Calculated properties

PdOsP (space group F-43m) / PET-OMat-S (machine-learned potential) / lowest zone-centre optic mode frequency (negative when imaginary): 201.9 cm-1